Crystal & Space group & Case & Method & Remark & Result \\
\hline
TlRbSn2I6 & #123 & - & PBE+D3(BJ) & - & formation energy -0.97 eV/atom \\
ZnGeSe2 & - & free-standing 2D crystal & LDA & doubtful & ionization potential (IP) 6.20 eV \\
SrTiZn6Ge3 & P-6 & - & PET-MAD-S 1.6 (machine-learned potential) & without LO-TO splitting & highest-frequency Γ mode without LO–TO splitting 231 cm⁻¹ \\
PdCoOSe & R3m & on the lattice of PdCoOTe & r2SCAN & - & net magnetic moment μ 0.63 Bohr magnetons per atom \\
MgScGaO4 & #160 & +0.5% uniaxial deformation along [0001] & PBEsol & - & mean transverse strain ε_trans -0.146 % \\
rocksalt KF & - & +0.8% equibiaxial strain in (001) & LDA & - & strain energy 0.332 meV atom⁻¹; avg. in-plane stress (+ = tension) 0.810 GPa \\
ScIn2GaO6 & #146 & -3% equibiaxial strain in (0001) & PBEsol & - & volume 11.4 A^3/atom \\
GdAu2Sn4 & #62 & - & PBE+U & - & net magnetic moment μ 1.05 Bohr magnetons per atom \\